DFT results

r2SCAN with independent particles and G0W0's gap, where absorption reaches 1 per μm predicts that Se1 Sn2 Te1 (space group R3m) has an absorption onset (α = 1 μm⁻¹) of 0.17 eV.

r2SCAN with independent particles and HSE06's gap, where absorption reaches 1 per μm predicts that InSiP2N5 (space group P212121) (remark: by direct transitions alone, 0.26 eV above the indirect gap) has an absorption onset (α = 1 μm⁻¹) of 3.09 eV.

r2SCAN with independent particles and HSE06's gap, where absorption reaches 1 per μm gives AcCl3 (actinium trichloride) (space group P63/m) (gap: HSE06, wavelength: 589, thickness: 500) (remark: by direct transitions alone, 0.49 eV above the indirect gap) an absorption onset (α = 1 μm⁻¹) of 6.87 eV.

r2SCAN with independent particles and HSE06's gap, where absorption reaches 1 per μm predicts that F1 Nb3 O7 (space group Cmm2) (remark: by direct transitions alone, 1.04 eV above the indirect gap) has an absorption onset (α = 1 μm⁻¹) of 4.48 eV.